DFT results

1. O6 Sr2 Ta1 Tl1 [P21/c]: r2SCAN E_f -2.68 eV/atom
2. Ag2 Ba3 Si4 [C2/m]: r2SCAN E_f -0.43 eV/atom
3. O7 S2 Sr2 [Cm]: r2SCAN E_f -2.34 eV/atom
4. Co2 Na5 S5 [I4mm]: r2SCAN E_f -0.96 eV/atom
5. Al1 Li1 S2 [Pna21]: r2SCAN E_f -1.48 eV/atom
6. Ho1 Nd2 S6 Tl3 [C2/m]: r2SCAN+rVV10 E_f -1.70 eV/atom
7. In1 Sc1 Zn1 [P63/mmc]: r2SCAN E_f -0.44 eV/atom
8. SrPb2NpO6 [R3]: r2SCAN+U E_f -2.38 eV/atom